Simulation summary

Calculations on a regular O atom (as a self-trapping site) near the interface of amorphous Al2O3 on amorphous InGa3Zn2O8 (5.8 Å into the amorphous InGa3Zn2O8 from interface 1, at a site bonded to 1 Ga + 2 In, Fermi level at the VBM of amorphous InGa3Zn2O8) with HSE06 (remark: one site in one model; not checked against measurements) yield an E_f(q = 0) relative to the neutral as-built site of 0.00 eV.

With r2SCAN + one-dimensional multiphonon theory with HSE06 coupling, we obtain for Fe on La's site in hexagonal La2O3 (P-3m1) (net spin 4 μB at charge -1 and 3 μB at charge -2) (remark: it has rearranged away from the named sites; a real capture probably passes through an excited state; one vibration describes it poorly; from an extrapolated curve; such values missed their lab check badly, and real capture can be far faster) a direct multiphonon-emission cross section for conduction-band electron capture at 300 K, q = -1 of 1.7e-17 cm².

With optB88-vdW//rev-vdW-DF2, we obtain for BH3* → BH2* + H* on Mo(321) precovered with 6.3 I/nm² (surface cell area 1.11 nm²) (remark: not checked against measurements) a surface reaction energy ΔE, each adsorbate in its own cell of -0.44 eV.

With HSE06 on r2SCAN geometries, we obtain for an O atom (bonded to 2 Ga and 1 Zn; to 2 Ga and 2 Zn without the defect; 3.43 Å from the defect) at an O vacancy holding two H (charge 0; as two H on metals; the missing O was bonded to 2 Ga and 1 Zn; nearest metals Ga at 1.7 Å, Ga at 2.0 Å, Zn at 2.4 Å, Zn at 3.0 Å and Zn at 3.3 Å) in non-crystalline Ga-Zn oxide of metal composition Ga:Zn = 1:1 (remark: such values missed their lab check; a learned potential made the glass) a ¹⁷O quadrupole coupling constant (C_Q) of 5.26 MHz.

With LAK on r2SCAN geometries, we obtain for an O vacancy with one H 4.2 Å away (charge 0; as H on metal; the missing O was bonded to 2 In and 1 Ga; the metals nearest to the vacant site are Ga at 1.9 Å, Zn at 1.9 Å, Zn at 2.3 Å, In at 3.1 Å and Ga at 3.8 Å) in amorphous In-Ga-Zn-O (In:Ga:Zn = 1:3:2) (remark: not checked against measurements; a learned potential made the glass; this form is never the stable one in HSE06) an In, Ga and H hyperfine-induced ESR width (SD of the full spectrum about its centre) of 24.6 mT, a second-moment width √M2 of the full In, Ga and H ESR hyperfine envelope omitting the nucleus with the largest share of M2 of 9.3 mT and a participation ratio (PR) of the spin density as a fraction of a roughly 170-atom cell of 0.053.

Calculations on vanadium hopping between interstitial positions in NbSi2 (P6222) with RPBE on r2SCAN geometries (remark: not checked against measurements) yield an activation energy for migration in three dimensions of 1.06 eV and a solution energy at the highest saddle point, relative to bulk V of 4.31 eV.

Calculations on the reaction AlH2F* → AlH2* + F* on Al-terminated Ni2Al3(10-11) with harmonic transition-state theory on rev-vdW-DF2 (remark: this method missed its lab check on barriers) yield a 200 °C forward rate constant, log10(k/s⁻¹) of 8.7, a 300 °C forward rate constant, log10(k/s⁻¹) of 9.4, a 400 °C forward rate constant, log10(k/s⁻¹) of 9.9, a log10(k_rev/s⁻¹) at 300 °C, per site at unit coverages of 10.0 and a log10 of the reaction probability per incident gas molecule at 300 °C of 0.0.

With PBEsol on r2SCAN geometries, we obtain for V migration by the vacancy mechanism in CuAl2 (I4/mcm) (on Al's site, paired with a vacancy of Al) (remark: not checked against measurements) a vacancy–solute binding energy, positive for attraction of 0.53 eV.

Calculations on a freestanding [100]-oriented nanowire, 0.58 nm in diameter, of HfSi2 (Cmcm) (periodic Hf2Si4 cell of 6 atoms, current parallel to the wire, at 300 K) with PBEsol on rescaled r2SCAN geometries (remark: not checked against measurements) yield a Sharvin conductance of 3.48 G₀, a ballistic Landauer conductance per cross-sectional area G/A of 1.03 ×10¹⁵ S/m², a (G_bal/A)/(G_bal/A)_bulk of 2.74, a σ/σ_bulk (same constant τ) of 1.76 and a ratio of majority-spin to total ballistic conductance of 43 %.

With r2SCAN, we obtain for an O atom (bonded to 1 In and 2 Ga at 1.83 to 2.15 Å) in amorphous In-Ga oxide (In:Ga = 2:1) (defect-free, quenched sample 8) (remark: such values missed their lab check; a learned potential made the glass) a ¹⁷O quadrupole coupling constant (C_Q) of 5.29 MHz and an electric field gradient asymmetry parameter of 0.11.

With HISS + one-dimensional multiphonon theory with HSE06 coupling, we obtain for Mg on Al's site next to interstitial H in wurtzite AlN (P63mc) (net spin 1 μB at charge -1 and 0 μB at charge -2) (remark: one charge is never the lowest (negative U); the pair isn't bound at some charges; from an extrapolated curve; other routes probably dominate; depends on where the coupling is taken; such values missed their lab check badly, and real capture can be far faster) a σp(T = 300 K) for direct multiphonon capture of a hole at a defect of charge -2 of 5.3e-22 cm².

Calculations on an In atom (with a share of the trapped electrons; neighbours O at 2.01, 2.16 and 2.19 Å; nearest metal In at 2.74 Å; 4.03 Å from the defect) at interstitial H (charge -1; as a hydroxyl; nearest metals In at 2.6 Å, In at 2.7 Å, In at 2.7 Å, In at 3.0 Å and In at 3.1 Å) in amorphous In-Ga-Zn-O (In:Ga:Zn = 4:1:1) with LAK on r2SCAN geometries (remark: such values missed their lab check, which had only other elements; a learned potential made the glass; it may ionize in a larger cell; metals trap two of the electrons, and in HSE06 such forms are almost never as stable as charge +1) yield a quadrupole coupling constant C_Q of ¹¹⁵In of -447 MHz and an electric field gradient asymmetry parameter of 0.33.

Calculations on the reaction PH3(g) + CH3* → PH2* + CH4(g) (exchange with a surface group; the molecule's H atom bonds to the surface group's C atom, and the rest of the molecule stays on the surface) at a surface Ga atom on otherwise adsorbate-free GaP(110) (hydrogen attached to an adjacent phosphorus atom, in-plane cell area 1.25 nm²) with transition-state theory on rev-vdW-DF2//r2SCAN+rVV10 (remark: not checked against measurements) yield a log10 of the pseudo-first-order rate constant (s⁻¹) for reaction of a free site with the gas at 1 Torr and 400 °C of -0.9, a log10 of the pseudo-first-order rate constant (s⁻¹) for reaction of a free site with the gas at 1 Torr and 550 °C of -0.4, a log10 of the pseudo-first-order rate constant (s⁻¹) for reaction of a free site with the gas at 1 Torr and 700 °C of -0.1, a base-10 logarithm of the forward reaction rate constant (s⁻¹) from the adsorbed complex at 400 °C of 4.1, a base-10 logarithm of the forward reaction rate constant (s⁻¹) from the adsorbed complex at 550 °C of 5.5 and a base-10 logarithm of the forward reaction rate constant (s⁻¹) from the adsorbed complex at 700 °C of 6.5.

With PBE0-D3(BJ) on r2SCAN+rVV10 geometries, we obtain for one HF molecule in a-SiO_x with x = 1.5 (simulation cell: Si44O66) (at one cell's bottleneck, in a ring of 14 Si and 12 O atoms, centred 3.04 Å from the nearest atom of the undisturbed glass, closest contact H to O 2.68 Å) (remark: not checked against measurements; the glass is a bond-switching model; a lower path may be missing) a permeation barrier (highest point on the lowest-barrier path through the glass, relative to the free gas) of -0.22 eV and a diffusion energy barrier ΔE_diff (top of the easiest pathway through the glass, with the lowest-energy site as zero) of 0.24 eV.

With optB88-vdW//rev-vdW-DF2, we obtain for the reaction PtCl2(CO)2* → PtCl2(CO)* + CO* on Si-terminated PtSi(011) (axes b < a < c) precovered with 3.8 CH3 per nm² (surface cell area 1.58 nm²) (remark: the same calculation in rev-vdW-DF2 missed its lab check on clean surfaces' barriers; only an estimate, as no saddle converged; further bonds break past the saddle) a transition-state energy referenced to the vapour-phase reactant of -1.60 eV.

Calculations on a Zn monomer on bare InP(110) (no chemical reaction with the support) with PBEsol (remark: the same calculation in r2SCAN+rVV10 missed its lab check; the intact adatom is only metastable) yield a binding energy relative to the free atom (positive = bound) of 1.01 eV.

Calculations on the reaction Al(CH3)2Cl* → Al(CH3)2* + Cl* on Al-terminated Al3Ti(110) precovered with 3.6 CH3CH(CH3)O per nm² (1.4 nm² cell) with harmonic transition-state theory on r2SCAN+rVV10//rev-vdW-DF2 (remark: the same calculation in rev-vdW-DF2 missed its lab check on clean surfaces' barriers; the saddle has no imaginary mode on a rigid slab; the layer rearranges into a higher form than its reference, and a lower one may exist; any barrier to entering the layer is left out; may be too fast, as any rise to the separated fragments isn't counted) yield a log10(sr) at 300 °C, with sr the reactive sticking coefficient without blocking by the layer of -2.3.

Calculations on the reaction Ru(CH2CHCH2)2(cod)* → Ru(CH2CHCH2)(cod)* + CH2CHCH2* on Ru(0001) precovered with 1.9 CH2CHCH2 per nm² (1.59 nm² cell, cod: 1,5-cyclooctadiene) with r2SCAN+rVV10//rev-vdW-DF2 (remark: the same calculation in rev-vdW-DF2 missed its lab check on clean surfaces' barriers; the path may rise further; a lower path may have been missed; any barrier to entering the layer is left out; only an estimate, as no saddle converged) yield a transition-state energy referenced to the vapour-phase reactant of -1.33 eV.

Calculations on the surface reaction N2H4(ads) + I(ads) → NH2NH(ads) + HI(ads) on Cu(111) with harmonic transition-state theory on r2SCAN+rVV10//rev-vdW-DF2 (remark: the same calculation in rev-vdW-DF2 missed its lab check on barriers; the path's real top is probably higher; only an estimate, as no saddle converged) yield a log10(k_rev/s⁻¹) at 300 °C, per site at unit coverages of 12.1.

With PBE0-D3(BJ) on r2SCAN+rVV10 geometries, we obtain for the reaction Si-Si + CH3OH → Si-OCH3 + H-Si of one molecule with one Si-Si bond in amorphous hydrogenated silicon with 10 at.% hydrogen content (simulated as H12Si108) (at a representative 2.29 Å bond whose attacked Si binds 2 H and 2 Si and whose leaving Si binds 4 Si at 101°, 103° and 132° to the bond) (remark: a learned potential made the glass) a calculated HOMO–LUMO gap at Γ of the initial molecule-free cell of 2.44 eV and a calculated Eg (supercell, Γ, pre-reaction complex) of 2.39 eV.

Calculations on Tc on a lattice site in diamond cubic Si (net magnetization 2 μB (q = +1), 1 μB (q = 0)) with DD-r2SCAN yield a ΔQ in the one-dimensional configuration coordinate diagram (+1/0) of 0.69 amu^½ Å and a maximum atomic displacement between charge states +1 and 0 of 0.05 Å.

With HSE06, we obtain for C replacing B adjacent to C replacing B in h-BN (at the measured lattice, charge +1, spin 1/2, about C2v symmetry, nucleus: B with 3 N at 1.43 to 1.47 Å, 2.51 Å from the atom with the most spin, mean of 2 alike) (remark: in a test radical the isotropic part was over 25% off the all-electron value) an isotropic component of the boron-11 hyperfine interaction of -0.78 MHz and an A_dip(¹¹B) (A∥ = A_iso + 2A_dip) of -0.92 MHz.

With LAK on r2SCAN geometries, we obtain for an In atom (bonded to 5 O; to 6 O without the defect; 2.65 Å from the defect) at an O vacancy holding two H (charge +2; as one H on metal and a hydroxyl; the missing O was bonded to 3 In and 1 Zn; nearest metals Zn at 1.7 Å, In at 2.0 Å, In at 2.6 Å, In at 3.0 Å and In at 3.6 Å) in amorphous In-Zn oxide (In:Zn = 1:3) (remark: such values missed their lab check, which had only other elements; a learned potential made the glass; the sign means little, as η is near 1) a quadrupole coupling constant C_Q of ¹¹⁵In of 189 MHz.

Calculations on the ligand redistribution MoO2F2(g) + SiH(CH3)3(g) → MoH(O)2F(g) + SiF(CH3)3(g) with transition-state theory with Eckart tunneling on PW6B95-D3(BJ)//ωB97X-D3(BJ) (remark: not checked against measurements) yield a log₁₀[k∞(100 °C)/(cm³ molec⁻¹ s⁻¹)] of -20.5, a log₁₀[k∞(200 °C)/(cm³ molec⁻¹ s⁻¹)] of -19.3, a log₁₀[k∞(300 °C)/(cm³ molec⁻¹ s⁻¹)] of -18.5 and a log₁₀[k∞(400 °C)/(cm³ molec⁻¹ s⁻¹)] of -17.9.

With HSE06, we obtain for Ni on Zn's site in wurtzite ZnO (P63mc) (charge 0, spin 1, about Cs symmetry, nucleus: O with 1 Ni at 1.97 Å and 3 Zn at 1.97 to 1.98 Å, 1.97 Å from the atom with the most spin, mean of 2 alike) a Fermi contact hyperfine coupling a_iso of ¹⁷O of -16.1 MHz, a uniaxial hyperfine constant b of the oxygen-17 nucleus (A∥ = a + 2b) of -4.62 MHz, a quadrupolar coupling constant χ of oxygen-17 of -0.32 MHz, an asymmetry parameter η of 0.37, a ∫(ρ↑ − ρ↓) dV over the atom's Voronoi cell of 0.051 electrons and a net s-electron spin within the atom's projector augmented-wave sphere of 0.004 electrons.

With ωB97M-V//ωB97X-D3(BJ), we obtain for the gas-phase dissociative ionization e⁻ + ScCp2H → ScCpH + Cp⁺ + 2 e⁻ (remark: not checked against measurements) a thermochemical reaction threshold ΔE(0 K) of 12.67 eV.

With HSE06 on r2SCAN geometries, we obtain for a Ga atom (bonded to 4 O; 3.24 Å from the defect) at interstitial H (charge +1; as a hydroxyl; nearest metals Ga at 2.4 Å, Ga at 2.6 Å, Ga at 2.9 Å, Ga at 2.9 Å and In at 3.1 Å) in non-crystalline In-Ga oxide of metal composition In:Ga = 1:5 (remark: such values missed their lab check; a learned potential made the glass; includes a lasting rearrangement of the glass) a ⁷¹Ga C_Q of 19.0 MHz.

Calculations on inward diffusion of O at the Al/Ru-terminated RuAl(110) surface (the most weakly bound atom of an adsorbed layer of 10.5 O atoms/nm² (8 per cell), with the others left on the surface, from its most stable site up to 2.15 Å deep to that 2.15 to 4.3 Å deep) with RPBE + harmonic transition-state theory on rescaled rev-vdW-DF2 geometries and vibrations (remark: not checked against measurements) yield a log₁₀ rate constant (s⁻¹) at 200 °C of -5.1, a log₁₀ rate constant (s⁻¹) at 300 °C of -1.9 and a log₁₀ rate constant (s⁻¹) at 400 °C of 0.3.

With r2SCAN, we obtain for an unsupported 0.87-nm-thick nanosheet with (111) faces, made of TiSi2 (Fddd) (cell setting a shortest and c longest, 14 layers thick, Si termination top and bottom with the cut 0.28 Å above the next Si layer, ordered adsorbed N at 4.4 nm⁻² on the top side only, 300 K, current flowing along [1-10], decomposed by projecting onto atomic spheres) a relative contribution of adsorbed nitrogen to the ballistic conductance of 3.8 %, a ballistic conductance projected onto layer 1 from the top (Si), normalised to the total of 2.6 %, a ballistic conductance projected onto layer 2 from the top (Si), normalised to the total of 2.8 %, a ballistic conductance projected onto layer 3 from the top (Si), normalised to the total of 1.8 %, a ballistic conductance projected onto layer 4 from the top (Ti), normalised to the total of 14.5 % and a ballistic conductance projected onto layer 5 from the top (Ti), normalised to the total of 19.0 %.

With r2SCAN, we obtain for B replacing Se in MgZn7Se8 (F-43m) (ordered alloy, 16e site, 4 Zn neighbours at a mean 2.47 Å) (remark: the spin is unsure) a number of unpaired electrons (q = +3) of 0.0, a number of unpaired electrons (q = 0) of 1, a number of unpaired electrons (q = -2) of 1, a local magnetic moment on the B atom in charge state 0, within its PAW sphere of 0.25 μB and a local magnetic moment on the B atom in charge state -2, within its PAW sphere of 0.24 μB.

With binary-encounter-Bethe (BEB) theory on G0W0 levels//ωB97X-D3(BJ), we obtain for gaseous Sc(OH)2 (name: dihydroxoscandium) (remark: not checked against measurements) a maximum of the total ionization cross section σ_ion(E) for electron collisions of 8.75 Å² and an electron energy E_max at peak ionization cross section of 78 eV.

With r2SCAN, we obtain for Sc replacing Hf adjacent to an interstitial Cu atom in baddeleyite-type HfO2 (net magnetization 1 μB (q = -1), 0 μB (q = -2)) (remark: one charge is never the lowest (negative U)) a ΔQ in the one-dimensional configuration coordinate diagram (-1/-2) of 2.51 amu^½ Å and a maximum atomic displacement between charge states -1 and -2 of 0.15 Å.